First-principles data

Within PBE, HfGeO4 (space group Cmmm) is found to have a formation energy per atom of -2.52 eV per atom.
Within optB88-vdW, WSSe (space group P-3m1) is found to have a formation energy per atom of -0.78 eV per atom.
Within PBE, NbAlBa2O6 (space group Fm-3m) is found to have a formation energy per atom of -2.92 eV per atom.
Within PBE, Sn2Cu3Fe3 (space group P-6m2) is found to have a formation energy per atom of 0.09 eV per atom.
Within r²SCAN, AgSbTe2 (space group P4/mmm) is found to have a formation energy per atom of -0.04 eV per atom. When AgSbTe2 (Fm-3m) is measured, the formation enthalpy is -44.5 kJ/mol (298 K, EMF).
LaTe (space group Pm-3m) was studied in PBEsol, where its formation energy per atom equals -1.51 eV per atom. In experiments on LaTe (Fm-3m), the formation enthalpy is -279.2 kJ/mol (298 K, Knudsen effusion mass spectrometry).
VNb2WO8 (space group Pmmm) was studied in PBEsol (remark: doubtful: it includes the strain energy of another functional's geometry), where its formation energy per atom equals -2.38 eV per atom.
Nb2CTi (space group R-3m) was studied in r²SCAN, where its formation energy per atom equals -0.39 eV per atom.
Within PBE+D3(BJ), Rb2Mg2SbBi (space group P4mm) is found to have a formation energy per atom of -0.58 eV per atom.
Within LDA, In2CuAgPt4 (space group P4/mmm) is found to have a formation energy per atom of -0.35 eV per atom.
Y2CsCAs (space group P4mm) was studied in PET-MAD-S 1.6 (machine-learned potential), where its formation energy per atom equals -0.52 eV per atom.
Within WC, ZrNbGeO6 (space group P3m1) (remark: doubtful: it includes the strain energy of another functional's geometry) is found to have a formation energy per atom of -2.54 eV per atom.